Calculated properties

According to r²SCAN, EuO6Sr2Te (P21/c) has a size of the spin moment per europium atom with spin-orbit interaction included of 6.51 Bohr magnetons and a net spin moment μS from a spin-orbit calculation of 6.97 μB per formula unit.
According to r²SCAN, AcO6RuSr2 (P21/c) has a size of the spin moment per ruthenium atom with spin-orbit interaction included of 1.64 Bohr magnetons.
According to r²SCAN, Cr2Pt5Al (Pbam) has a size of the spin moment per chromium atom with spin-orbit interaction included of 3.24 Bohr magnetons and a net spin moment μS from a spin-orbit calculation of 7.12 μB per formula unit.
At the r²SCAN level, Ba4PuNb3O12 (Im-3m) shows a size of the spin moment per plutonium atom with spin-orbit interaction included of 3.86 Bohr magnetons, a size of the spin moment per niobium atom with spin-orbit interaction included of 0.31 Bohr magnetons and a net spin moment μS from a spin-orbit calculation of 6.61 μB per formula unit.
According to r²SCAN, EuK2O8PW (Ibca) has a size of the spin moment per europium atom with spin-orbit interaction included of 5.93 Bohr magnetons and a net spin moment μS from a spin-orbit calculation of 5.98 μB per formula unit.
According to r2SCAN+rVV10, K2S6Sc2U (C2/m) has a size of the spin moment per uranium atom with spin-orbit interaction included of 1.75 Bohr magnetons.
According to r²SCAN, Fe3Sn (Pm-3m) has a size of the spin moment per iron atom with spin-orbit interaction included of 2.80 Bohr magnetons and a net spin moment μS from a spin-orbit calculation of 7.91 μB per formula unit.
At the r²SCAN level, AcIMnO6 (P312) shows a size of the spin moment per manganese atom with spin-orbit interaction included of 4.17 Bohr magnetons.
At the r2SCAN+rVV10 level, PuRbS3Sn (P21/m) shows a size of the spin moment per plutonium atom with spin-orbit interaction included of 4.52 Bohr magnetons and a net spin moment μS from a spin-orbit calculation of 4.84 μB per formula unit.
According to r2SCAN+U, Ca2O6ReTi (P21/m) has a size of the spin moment per rhenium atom with spin-orbit interaction included of 1.15 Bohr magnetons.
According to r2SCAN+U, NiO8P2Pb2 (P21/c) has a size of the spin moment per nickel atom with spin-orbit interaction included of 1.72 Bohr magnetons.
At the r²SCAN level, HfNbV (Imma) shows a size of the spin moment per vanadium atom with spin-orbit interaction included of 1.26 Bohr magnetons.
According to r²SCAN, NiRh4IrGa2 (P4/mmm) has a size of the spin moment per nickel atom with spin-orbit interaction included of 0.82 Bohr magnetons and a size of the spin moment per rhodium atom with spin-orbit interaction included of 0.16 Bohr magnetons.
According to r²SCAN, CrNi6Sb (P4/mmm) has a size of the spin moment per chromium atom with spin-orbit interaction included of 2.50 Bohr magnetons and a net spin moment μS from a spin-orbit calculation of 2.91 μB per formula unit.
According to r2SCAN+U+rVV10, Br5NiTl2 (I4mm) has a size of the spin moment per nickel atom with spin-orbit interaction included of 1.30 Bohr magnetons and a net spin moment μS from a spin-orbit calculation of 1.01 μB per formula unit.
According to r2SCAN+U, HfMgO6V2 (P1) has a size of the spin moment per vanadium atom with spin-orbit interaction included of 1.50 Bohr magnetons.
According to r2SCAN+rVV10, FrYbTe2 (R-3m) has a size of the spin moment per ytterbium atom with spin-orbit interaction included of 0.46 Bohr magnetons.
According to r2SCAN+rVV10, U2TiSe6 (C2/m) has a size of the spin moment per uranium atom with spin-orbit interaction included of 1.73 Bohr magnetons and a size of the spin moment per titanium atom with spin-orbit interaction included of 0.43 Bohr magnetons.
At the r2SCAN+rVV10 level, S4Se2V2W (P3m1) shows a size of the spin moment per vanadium atom with spin-orbit interaction included of 0.92 Bohr magnetons and a net spin moment μS from a spin-orbit calculation of 1.95 μB per formula unit.
According to r2SCAN+U, RaMnF6 (R-3m) has a size of the spin moment per manganese atom with spin-orbit interaction included of 2.50 Bohr magnetons and a net spin moment μS from a spin-orbit calculation of 3.00 μB per formula unit.
At the r²SCAN level, KHg2PdF8 (P-1) shows a size of the spin moment per palladium atom with spin-orbit interaction included of 0.62 Bohr magnetons.
According to r2SCAN+rVV10, CoGd6Te2 (P-62m) has a size of the spin moment per cobalt atom with spin-orbit interaction included of 1.31 Bohr magnetons and a net spin moment μS from a spin-orbit calculation of 46.06 μB per formula unit.
At the r²SCAN level, EuGa8Ir2 (Pbam) shows a size of the spin moment per europium atom with spin-orbit interaction included of 6.76 Bohr magnetons.
According to r²SCAN, BeGd2Ir2 (Immm) has a size of the spin moment per gadolinium atom with spin-orbit interaction included of 7.07 Bohr magnetons and a net spin moment μS from a spin-orbit calculation of 14.49 μB per formula unit.